Within r2SCAN meta-GGA, intermetallic Y$_{12}$MgCu$_6$ [Im$\bar{3}$, no. 204] is found to have an enthalpy of formation of -0.15 eV/atom.